DFT results

* HgC4N2H4Br2 (space group C2/m), neutral N vacancy, 26-atom cell: r²SCAN+D3(BJ) total spin moment per cell 1 μ_B, largest atomic spin magnetic moment 0.121 μ_B
* LaTiO3 (space group C2/m, no. 12), (001) surface, t_film = 5.8 Å: GGA-PBEsol ionization potential 2.90 eV